Calculated properties

When the net deposition reaction of HfSi2(s) from Hf(N(CH3)2)4(g) and 4 SiH2I2(g), releasing 2 SiI4(g), 4 CH3NCH2(g) and 6 H2(g) is calculated with r²SCAN+rVV10//rev-vdW-DF2 (remark: this method missed its lab check, putting depositions too far uphill), the electronic energy change of the reaction, ΔE is 5.33 eV, the reaction Gibbs energy at 200 °C with all gaseous species at partial pressures of 1 bar is 0.62 eV, the reaction Gibbs energy at 300 °C with all gaseous species at partial pressures of 1 bar is -0.20 eV and the reaction Gibbs energy at 400 °C with all gaseous species at partial pressures of 1 bar is -1.03 eV.

We ran RPBE//rev-vdW-DF2 on the reaction Ni(Me-amd)2(g) + Al(C2H5)3(g) → Ni(s) + Al(Me-amd)(C2H5)2(g) + CH3NC(CH3)NCH2(g) + C2H6(g) (Me-amd: N,N'-dimethylacetamidinate) (remark: this method missed its lab check, putting depositions too far uphill) and found that its electronic energy change of the reaction, ΔE is -1.88 eV, its reaction Gibbs energy at 200 °C with all gaseous species at partial pressures of 1 bar is -2.54 eV, its reaction Gibbs energy at 300 °C with all gaseous species at partial pressures of 1 bar is -2.67 eV and its reaction Gibbs energy at 400 °C with all gaseous species at partial pressures of 1 bar is -2.80 eV.

When the reaction Mo((CH3)3CN)2(N(CH3)2)2(g) + 12 HCOOH(g) → Mo(s) + 2 CH3C(CH2)CH3(g) + 8 CO2(g) + 8 CO(g) + 13 H2(g) + 4 NH3(g) is calculated with optB88-vdW//rev-vdW-DF2 (remark: this method missed its lab check, putting depositions too far uphill), the electronic energy change of the reaction, ΔE is 9.57 eV, the reaction Gibbs energy at 200 °C with all gaseous species at partial pressures of 1 bar is -7.43 eV, the reaction Gibbs energy at 300 °C with all gaseous species at partial pressures of 1 bar is -10.31 eV and the reaction Gibbs energy at 400 °C with all gaseous species at partial pressures of 1 bar is -13.22 eV.

When the reaction Ru(tmm)(CO)3(g) + Al(C2H5)3(g) → RuAl(s) + 5/2 CH3CCH(g) + 5/4 C2H4(g) + 3 CO(g) + 3 H2(g) (tmm: trimethylenemethane) is calculated with optB88-vdW//rev-vdW-DF2 (remark: this method missed its lab check, putting depositions too far uphill), the electronic energy change of the reaction, ΔE is 7.28 eV, the reaction Gibbs energy at 200 °C with all gaseous species at partial pressures of 1 bar is 1.17 eV, the reaction Gibbs energy at 300 °C with all gaseous species at partial pressures of 1 bar is 0.09 eV and the reaction Gibbs energy at 400 °C with all gaseous species at partial pressures of 1 bar is -0.98 eV.

We ran RPBE//rev-vdW-DF2 on the reaction 11 W(s) + W(C6H6)2(g) → 12 WC(s) + 6 H2(g) (remark: this method missed its lab check, putting depositions too far uphill) and found that its electronic energy change of the reaction, ΔE is -4.40 eV, its reaction Gibbs energy at 200 °C with all gaseous species at partial pressures of 1 bar is -8.21 eV, its reaction Gibbs energy at 300 °C with all gaseous species at partial pressures of 1 bar is -8.69 eV and its reaction Gibbs energy at 400 °C with all gaseous species at partial pressures of 1 bar is -9.18 eV.

When the gas–solid reaction Ni(CH2CHCH2)2(g) + 2 SiH3CH3(g) → NiSi2(s) + 3 C2H4(g) + C2H2(g) + 4 H2(g), written per Ni(CH2CHCH2)2 molecule is calculated with RPBE//rev-vdW-DF2 (remark: this method missed its lab check, putting depositions too far uphill), the electronic energy change of the reaction, ΔE is 2.45 eV, the reaction Gibbs energy at 200 °C with all gaseous species at partial pressures of 1 bar is -0.98 eV, the reaction Gibbs energy at 300 °C with all gaseous species at partial pressures of 1 bar is -1.60 eV and the reaction Gibbs energy at 400 °C with all gaseous species at partial pressures of 1 bar is -2.23 eV.

When the reaction Nb(CH3O)5(g) + 2 SiH2I2(g) → NbSi2(s) + 5 HCHO(g) + 5/2 H2(g) + 4 HI(g) is calculated with optB88-vdW//rev-vdW-DF2 (remark: this method missed its lab check, putting depositions too far uphill), the electronic energy change of the reaction, ΔE is 10.41 eV, the reaction Gibbs energy at 200 °C with all gaseous species at partial pressures of 1 bar is 4.00 eV, the reaction Gibbs energy at 300 °C with all gaseous species at partial pressures of 1 bar is 2.90 eV and the reaction Gibbs energy at 400 °C with all gaseous species at partial pressures of 1 bar is 1.81 eV.

We ran rev-vdW-DF2 on the reaction Co(EtCp)2(g) + 5 CH3OH(g) → Co(s) + 7 C2H4(g) + 5 HCHO(g) (remark: this method missed its lab check, putting depositions too far uphill) and found that its electronic energy change of the reaction, ΔE is 7.76 eV, its reaction Gibbs energy at 200 °C with all gaseous species at partial pressures of 1 bar is 2.32 eV, its reaction Gibbs energy at 300 °C with all gaseous species at partial pressures of 1 bar is 1.37 eV and its reaction Gibbs energy at 400 °C with all gaseous species at partial pressures of 1 bar is 0.42 eV.

When the reaction Ru(hfac)2(CO)2(g) + 11 HCHO(g) → Ru(s) + 3 C2H4(g) + 17 CO(g) + 12 HF(g) (hfac: hexafluoroacetylacetonate) is calculated with optB88-vdW//rev-vdW-DF2 (remark: this method missed its lab check, putting depositions too far uphill), the electronic energy change of the reaction, ΔE is 4.61 eV, the reaction Gibbs energy at 200 °C with all gaseous species at partial pressures of 1 bar is -11.10 eV, the reaction Gibbs energy at 300 °C with all gaseous species at partial pressures of 1 bar is -14.15 eV and the reaction Gibbs energy at 400 °C with all gaseous species at partial pressures of 1 bar is -17.19 eV.

When the reaction HfCp2Cl2(g) + SiHCl3(g) + 7 H2(g) → HfSi(s) + 5 C2H4(g) + 5 HCl(g) is calculated with RPBE//rev-vdW-DF2 (remark: this method missed its lab check, putting depositions too far uphill), the electronic energy change of the reaction, ΔE is 4.23 eV, the reaction Gibbs energy at 200 °C with all gaseous species at partial pressures of 1 bar is 3.28 eV, the reaction Gibbs energy at 300 °C with all gaseous species at partial pressures of 1 bar is 2.95 eV and the reaction Gibbs energy at 400 °C with all gaseous species at partial pressures of 1 bar is 2.64 eV.

When the reaction WF6(g) + 3/2 SiH4(g) → W(s) + 3/2 SiF4(g) + 3 H2(g), per W atom deposited is calculated with optB88-vdW//rev-vdW-DF2 (remark: this method missed its lab check, putting depositions too far uphill), the electronic energy change of the reaction, ΔE is -4.80 eV, the reaction Gibbs energy at 200 °C with all gaseous species at partial pressures of 1 bar is -5.87 eV, the reaction Gibbs energy at 300 °C with all gaseous species at partial pressures of 1 bar is -6.08 eV and the reaction Gibbs energy at 400 °C with all gaseous species at partial pressures of 1 bar is -6.29 eV.

When the reaction CoCp2(g) + 2 SiH2I2(g) → CoSi2(s) + 2/3 CpH(g) + 10/3 C2H2(g) + 5/3 H2(g) + 2 I2(g) is calculated with RPBE//rev-vdW-DF2 (remark: this method missed its lab check, putting depositions too far uphill), the electronic energy change of the reaction, ΔE is 7.24 eV, the reaction Gibbs energy at 200 °C with all gaseous species at partial pressures of 1 bar is 3.86 eV, the reaction Gibbs energy at 300 °C with all gaseous species at partial pressures of 1 bar is 3.23 eV and the reaction Gibbs energy at 400 °C with all gaseous species at partial pressures of 1 bar is 2.58 eV.

When the reaction TiCpCl3(g) + 15 AlH(CH3)2(g) → Al3Ti(s) + AlCp(g) + 10 Al(CH3)3(g) + AlCl3(g) + 15/2 H2(g) is calculated with optB88-vdW//rev-vdW-DF2 (remark: this method missed its lab check, putting depositions too far uphill), the electronic energy change of the reaction, ΔE is -5.14 eV, the reaction Gibbs energy at 200 °C with all gaseous species at partial pressures of 1 bar is -5.48 eV, the reaction Gibbs energy at 300 °C with all gaseous species at partial pressures of 1 bar is -5.61 eV and the reaction Gibbs energy at 400 °C with all gaseous species at partial pressures of 1 bar is -5.73 eV.

When the reaction 2 Ru(Me-amd)2(CO)2(g) + 3 SiH3N(CH3)2(g) → Ru2Si3(s) + 4 CH3NCCH2(g) + 3 CH3NCH2(g) + 4 HCN(g) + 4 CO(g) + 12 H2(g) (Me-amd: N,N'-dimethylacetamidinate) is calculated with r²SCAN+rVV10//rev-vdW-DF2 (remark: this method missed its lab check, putting depositions too far uphill), the electronic energy change of the reaction, ΔE is 20.78 eV, the reaction Gibbs energy at 200 °C with all gaseous species at partial pressures of 1 bar is 3.37 eV, the reaction Gibbs energy at 300 °C with all gaseous species at partial pressures of 1 bar is 0.34 eV and the reaction Gibbs energy at 400 °C with all gaseous species at partial pressures of 1 bar is -2.70 eV.

We ran r²SCAN+rVV10//rev-vdW-DF2 on the reaction TiCpCl3(g) + 7/4 Si2H6(g) → TiSi2(s) + CpH(g) + 3/2 SiCl2(g) + 19/4 H2(g) (remark: this method missed its lab check, putting depositions too far uphill) and found that its electronic energy change of the reaction, ΔE is 3.07 eV, its reaction Gibbs energy at 200 °C with all gaseous species at partial pressures of 1 bar is 0.35 eV, its reaction Gibbs energy at 300 °C with all gaseous species at partial pressures of 1 bar is -0.17 eV and its reaction Gibbs energy at 400 °C with all gaseous species at partial pressures of 1 bar is -0.68 eV.

When the reaction Mo(PF3)6(gas) + 4 SiHCl3(gas) ⟶ MoSi2(solid) + 2 SiCl4(gas) + 6 PF3(gas) + 4 HCl(gas) is calculated with rev-vdW-DF2 (remark: this method missed its lab check, putting depositions too far uphill), the electronic energy change of the reaction, ΔE is 4.61 eV, the reaction Gibbs energy at 200 °C with all gaseous species at partial pressures of 1 bar is -0.88 eV, the reaction Gibbs energy at 300 °C with all gaseous species at partial pressures of 1 bar is -1.91 eV and the reaction Gibbs energy at 400 °C with all gaseous species at partial pressures of 1 bar is -2.94 eV.